First-principles data

Compound & Case & Method & Remark & Result \\
\hline
solid Mo(C5H4tBu)2O & C2/c molecular crystal with 2 formula units in the primitive unit cell & PBE0-D4//rev-vdW-DF2 & the same calculation in rev-vdW-DF2 missed its lab check on differences between like compounds & magnitude of the static lattice energy (vibrations neglected) 106.3 kJ mol⁻¹; subl. enthalpy (298 K, ΔE$_{static}$ − 2RT approximation) 101.4 kJ mol⁻¹; van der Waals (D4) contribution to the static-lattice sublimation energy 110.6 kJ mol⁻¹ \\
Ta-for-Al substitution at the (21$\bar{3}$0) 180° domain wall of wurtzite-structure AlN & IDB* inversion domain boundary, kinks every 2½ unit cells, wall step by motion of these kinks, defect charge +2, 1 defect per 82 Å² of wall & r2SCAN+rVV10 & not checked against measurements; uncorrected for its images' field, which can attract the wall & activation energy of the single wall step that crosses the defect, taken in the easier direction 0.672 eV; domain-wall step barrier through the defect, harder direction 0.674 eV; largest overall uphill energy for the domain wall to get past the defect, easier of the two directions 1.123 eV; overall energy barrier for the domain wall to pass the defect, harder direction 1.181 eV \\
CrCp2 adsorbed on hydroxylated α-Al2O3(0001), with 15.3 bridging OH per nm² & coverage 0.73 × 10¹⁴ cm⁻², molecular state & HSE06-D3//r2SCAN+rVV10 & not checked against measurements & E$_{ads}$ (negative for stable adsorption) -0.87 eV \\
[Fe(C$_3$H$_4$N$_2$)(OH)(H$_2$O)$_4$]²⁺(aq) & octahedral, sextet, ligand bound by 1 ring N, protonated at ring N; ligand, in any protonation state: imidazole & ωB97M-V/SMD//B3LYP-D4 with 12 explicit outer waters & a structure keeps a stray imaginary mode & net IAO charge on the outer-sphere waters 0.59 e \\
GaP & interstitial nickel (Ni$_{\mathrm{i}}$) & HSE06 & a lower state may be missing; this method missed its lab check & highest stable defect charge state 1 e; q$_{min}$ (lowest stable charge state) 0.00 e \\
gaseous (CH2SiCl2)2⁻ & doublet, anion of: 1,1,3,3-tetrachloro-1,3-disilacyclobutane & ωB97X-D3(BJ) & - & lowest Hirshfeld (stockholder) charge at any one chlorine centre -0.32 e; highest q$_{Hirshfeld}$ among the Cl atoms -0.17 e; lowest Hirshfeld (stockholder) charge at any one silicon centre 0.16 e; highest q$_{Hirshfeld}$ among the Si atoms 0.32 e; Hirshfeld group charge of each CH$_2$ -0.26 e; lowest Hirshfeld spin population on a single Cl atom 0.01 \\
gaseous SnMeF & name: fluoro(methyl)tin & binary-encounter-Bethe (BEB) theory on Hartree-Fock orbitals with an ωB97M-V threshold & not checked against measurements & maximum total EI cross section 7.65 Å²; position of the maximum in the electron ionisation cross-section 72 eV \\
dissociation of HfH$_2$Cl into HfH$_2$ and Cl in the gas phase & - & r2SCAN-D4//ωB97X-D3(BJ) & not checked against measurements & bond dissociation energy at 0 K 5.55 eV \\
freestanding (011)-oriented Hf$_{0.5}$Zr$_{0.5}$O$_2$ thin film 8 cation layers thick, cut from the ferroelectric orthorhombic Pca2_1 phase & polar axis: c, ordering: alternate Hf and Zr planes, cell area: 37 Å², adsorbed per face: 2 H$_2$O/cell, positive-to-negative face transfer: 1 H⁺/cell & r2SCAN+rVV10 & not checked against measurements & ⟨M–O⟩ bond length of 3-coordinated O at the positive polar (P⁺) termination 2.10 Å; average net atomic charge (Bader) of oxygen with 3 cation neighbors at the polarization's positive face -1.30 e; average M–OH bond length for OH attached to 1 metal center at the P+ surface 1.96 Å; average net Bader charge of 1-fold cation-coordinated OH at the positive polar surface -0.64 e; average M–OH distance for OH bridging 2 metal centers on the P+ side 2.19 Å; avg. Bader partial charge of OH (bound to 2 cations, positive polar surface) -0.70 e \\
breithauptite (NiSb) & - & PBEsol + Boltzmann transport & the same calculation in r2SCAN missed its lab check & phonon-limited electrical resistivity along a at 673 K 18.9 μΩ-cm; electron-phonon resistivity at 673 K along [001] 24.8 μΩ-cm; directionally averaged electron-phonon resistivity at 673 K 20.5 μΩ-cm \\
($\bar{1}$11)-oriented monoclinic HfO$_2$ after surface hydroxylation (2.3 × 10¹⁴ terminal and 2.3 × 10¹⁴ bridging OH groups/cm²) & surface O atom (bonded to Hf, and to Hf of the adsorbate; accepting an H bond from O; level with the adsorbate-free surface's top heavy atom) beside the adsorbed product of the step O-H* + Hf(OiPr)4 → O-Hf(OiPr)3* + iPrOH, 0.76 nm⁻² coverage & PBEsol ΔSCF on r2SCAN+rVV10 geometries & its lab check passed, but had no case like this; the product may have lower forms & O 1s binding energy (referenced to the vacuum level of the adsorbate-free surface, calibrated to one measured line) 535.07 eV; binding energy offset of the oxygen 1s photoemission peak from the substrate's own peak -0.27 eV \\
one Sn atom on unsupported monolayer h-BN with a hole formed by removing one N and its three neighbours, its 6 rim atoms replaced with O & - & r2SCAN+rVV10 & this method missed its lab check & binding energy at the most stable site, relative to the free atom (positive = bound) 0.57 eV; saddle-point energy for passing through, measured from the free-atom limit 0.70 eV; energy at the most stable site relative to bulk Sn 2.82 eV; formation energy of the pass-through transition state, referenced to bulk Sn 4.09 eV; most favourable site energy, adatom on the perfect sheet taken as zero -0.01 eV; E$_{TS}$ for penetration vs. adatom on the pristine sheet 1.25 eV \\